1. SnPtS4 [P-3m1], +1.5% isotropic strain within the (0001) plane: PET-OMAD-S+D3(BJ) (machine-learned potential) (remark: doubtful: it relaxed to a cell whose proportions differ from the given one's by over 8%) elastic strain energy 3.934 meV/atom, average in-plane stress (tensile positive) 2.304 GPa
2. ZrSiO4 [P2]: mBJ calculated E_g^dir 6.014 eV
3. Ti4MoN5 [R-3m], +2% isotropic strain within the (0001) plane: PBE calculated band gap 0.0 eV
4. Mg4As2Te [P-6m2], with the lattice vectors of Mg4As2Se: PBEsol calculated E_g^dir 1.049 eV
5. InVO4-V: PBEsol d_min(In–any atom) 2.085 angstrom
6. ordered Hf0.5Zr0.5N [P-6m2], under uniaxial strain of +1% in the [1-100] direction: LAK calculated band gap 0.0 eV
7. ordered Hf0.5Zr0.5Se2, 2D form, +2.4% in-plane uniaxial strain perpendicular to the shortest lattice vector, other dimensions fixed: HSEsol calculated band gap 1.1 eV
8. MgMnSSe [Pmm2]: LDA (remark: not the ground state) m_e* 1.34 m₀